Simulation summary

trigonal SnTe5 (space group P-3m1, No. 164) by r²SCAN+rVV10 → net magnetic moment 0.00 μB per atom
wurtzite zinc monoxide (space group P6_3mc, No. 186) by r²SCAN+rVV10 → shear modulus 40 GPa, Young's modulus 111 GPa [expt.: shear modulus = 46.3 GPa (zincite, 298 K, isotropic average, constant electric field), Young's modulus = 126 GPa (wurtzite, single crystal, average computed from measured stiffnesses)]
(20-21) hexagonal HfNiGa surface (space group P-62m, No. 189), no spin by r²SCAN → surface energy 2.14 J/m²
monoclinic K2Sr3Br8 (space group C2/m, No. 12) by HSE06 → theoretical band gap 5.66 eV
CaGeO3 wollastonite (space group P-1) by r²SCAN → theoretical least direct gap 4.42 eV
cubic Sc31TaAg32 (space group Im-3m, No. 229) by PBEsol → volume 19.3 Å³ per atom
rhombohedral BiSbTe3 (space group R3m, No. 160) by rev-vdW-DF2 → formation energy -0.16 eV per atom
(010) monoclinic Pb16Zn4Ti4Nb7SbO48 surface (space group Cm, No. 8) by r²SCAN → surface energy 0.75 J/m²